At the AM05 level, the Cu-Ir-Ni-Al compound CuIrNi2Al4 (Pmm2, no. 25) shows a V/N of 12.5 Å³/atom.
According to r²SCAN, CsKAuP (cesium potassium gold phosphide) (P21/m, no. 11) (pressurized to 2 GPa) has a lowest Γ-point phonon frequency excluding acoustic modes (imaginary reported as negative) of 40.92 cm^-1.
According to HSE06, Hf2MnRh (P4/mmm) (+0.8% uniaxial strain along [110]) has a DOS within ~0.2 eV of E_F of 0.221 states/eV per atom, an average band velocity magnitude at E_F of 4.703 10⁵ m/s, a strain energy of 0.791 meV per atom and a stress along the uniaxial loading direction (positive for tension) of 1.950 GPa.
At the LDA level, Al5P2AsN2 (I-4m2) shows a V/N of 15.7 Å³/atom.
According to PBEsol, LaYIr2B2N2 (P4mm, no. 99) has a formation energy from the elements of -1.18 eV atom⁻¹.
According to PET-OMat-S+D3(BJ) (machine-learned potential), BeZn7S5Se3 (P3m1, no. 156) has a VRH shear modulus G of 33.13 GPa, an isotropic Young's modulus in the Voigt–Reuss–Hill (VRH) scheme of 86.20 GPa, an elastic tensor component C11 of 117.6 GPa, an elastic tensor component C12 of 53.29 GPa, an elastic tensor component C13 of 42.15 GPa and an elastic tensor component C33 of 140.3 GPa.
At the r2SCAN+SOC level, MgGaAlSeS2Te (P1) shows a V/N of 25.6 Å³/atom.
According to HSE06, TiSi2C3 (P3m1, no. 156) (pressurized to 20 GPa) has a calculated lowest direct band-gap energy E_dir of 2.011 eV.
According to DSH, InAl4Sb5 (indium aluminum antimonide) (Cm, no. 8) has a calculated energy gap of 1.78 eV.
According to PBEsol, the Mg-Au-Cu compound Mg3AuCu2 (P-3m1, no. 164) has a formation energy from the elements of -0.25 eV atom⁻¹.
According to vdW-DF, the Ag-Sn compound AgSn2 (Fm-3m, no. 225) (remark: without LO-TO splitting) has a highest optical phonon frequency at Γ of 108 cm^-1.
At the r²SCAN level, La4PAsSb2 (P2/m, no. 10) (under uniaxial strain of +1% in the [001] direction) shows an a-axis length of 7.726 Å, a unit cell dimension b of 4.465 Å, a cell parameter along the c axis of 7.887 Å, a density of 5.855 g/cm^3, a mean nearest-neighbour distance of 3.135 Å and a minimum first-shell coordination distance d_min of As of 3.113 Å.